Calculated properties

r²SCAN+U with the gap of HSE06, with independent particles predicts that lepidocrocite (FeO2H) (Cmcm) has an extinction coefficient κ of the film at a wavelength of 248 nm of 0.95 and a Re(ñ) of the film at 248 nm of 2.50. r²SCAN, with independent particles predicts that CoV (Fd-3m, cubic) has an extinction coefficient κ of the film at a wavelength of 248 nm of 3.22 and a Re(ñ) of the film at 248 nm of 1.46. r²SCAN, with independent particles gives Cd4SrLi (P6/mmm, hexagonal) an extinction coefficient κ of the film at a wavelength of 248 nm of 1.77 and a Re(ñ) of the film at 248 nm of 0.85. r²SCAN+rVV10 with the gap of HSE06, with independent particles predicts that Pb3GeO5 (P21, monoclinic) has an extinction coefficient κ of the film at a wavelength of 248 nm of 0.99 and a Re(ñ) of the film at 248 nm of 2.94. r²SCAN, with independent particles gives Fe2CuGe2 (Pmma) an extinction coefficient κ of the film at a wavelength of 248 nm of 2.20 and a Re(ñ) of the film at 248 nm of 2.12. r²SCAN, with independent particles predicts that LaAg2Al3 (P6/mmm) has an extinction coefficient κ of the film at a wavelength of 248 nm of 2.53 and a Re(ñ) of the film at 248 nm of 1.33. r²SCAN, with independent particles gives Na2CuIn3 (Cm) an extinction coefficient κ of the film at a wavelength of 248 nm of 2.02 and a Re(ñ) of the film at 248 nm of 0.63. r²SCAN, with independent particles gives Zr4MgN5 (C2/m, monoclinic) an extinction coefficient κ of the film at a wavelength of 248 nm of 0.84 and a Re(ñ) of the film at 248 nm of 2.59. r²SCAN+U with the gap of HSE06, with independent particles predicts that CoCu2SiO5 (C2/m, monoclinic) has an extinction coefficient κ of the film at a wavelength of 248 nm of 0.36 and a Re(ñ) of the film at 248 nm of 1.99. r²SCAN+U with the gap of HSE06, with independent particles predicts that Fe5SiO8 (P21/c) has an extinction coefficient κ of the film at a wavelength of 248 nm of 0.60 and a Re(ñ) of the film at 248 nm of 2.14. r²SCAN, with independent particles gives Hg12K (Im-3, cubic) an extinction coefficient κ of the film at a wavelength of 248 nm of 1.97 and a Re(ñ) of the film at 248 nm of 0.77. r²SCAN with the gap of HSE06, with independent particles gives Ti2NiO5 (Cmcm, orthorhombic) an extinction coefficient κ of the film at a wavelength of 248 nm of 0.63 and a Re(ñ) of the film at 248 nm of 2.72. r²SCAN, with independent particles gives Ruddlesden-Popper Fe3Sr4O10 an extinction coefficient κ of the film at a wavelength of 248 nm of 0.45 and a Re(ñ) of the film at 248 nm of 1.54. r²SCAN+rVV10, with independent particles gives PbHgNa2 (Cmcm, orthorhombic) an extinction coefficient κ of the film at a wavelength of 248 nm of 1.64 and a Re(ñ) of the film at 248 nm of 1.04. r²SCAN+U with the gap of HSE06, with independent particles predicts that V4Zn2O9 (P-1, triclinic) has an extinction coefficient κ of the film at a wavelength of 248 nm of 0.82 and a Re(ñ) of the film at 248 nm of 2.51. r²SCAN+U with the gap of HSE06, with independent particles predicts that Ti7Fe13O30 (P1, triclinic) has an extinction coefficient κ of the film at a wavelength of 248 nm of 1.01 and a Re(ñ) of the film at 248 nm of 2.50. r²SCAN with the gap of HSE06, with independent particles predicts that IrScO4 (P21/c, monoclinic) has an extinction coefficient κ of the film at a wavelength of 248 nm of 0.93 and a Re(ñ) of the film at 248 nm of 2.01. r²SCAN+U with the gap of HSE06, with independent particles predicts that KNi3(PO4)(P2O7) (P21/c) has an extinction coefficient κ of the film at a wavelength of 248 nm of 0.00 and a Re(ñ) of the film at 248 nm of 1.86. r²SCAN, with independent particles gives Ho4PtCu3 (Im-3m) an extinction coefficient κ of the film at a wavelength of 248 nm of 2.15 and a Re(ñ) of the film at 248 nm of 2.32. r²SCAN, with independent particles gives YCu4Al2 (I4/mmm) an extinction coefficient κ of the film at a wavelength of 248 nm of 2.32 and a Re(ñ) of the film at 248 nm of 1.32. r²SCAN with the gap of HSE06, with independent particles gives Ti6Sr2O13 (C2/m, monoclinic) an extinction coefficient κ of the film at a wavelength of 248 nm of 0.37 and a Re(ñ) of the film at 248 nm of 2.72. r²SCAN, with independent particles gives AlGaTi2 (P4/mmm, tetragonal) an extinction coefficient κ of the film at a wavelength of 248 nm of 2.05 and a Re(ñ) of the film at 248 nm of 2.76. r²SCAN+rVV10, with independent particles predicts that SrAsBr (P4/nmm, tetragonal) has an extinction coefficient κ of the film at a wavelength of 248 nm of 0.83 and a Re(ñ) of the film at 248 nm of 2.10. r²SCAN, with independent particles predicts that Ti3LiO6 (Cm, monoclinic) has an extinction coefficient κ of the film at a wavelength of 248 nm of 1.34 and a Re(ñ) of the film at 248 nm of 2.39.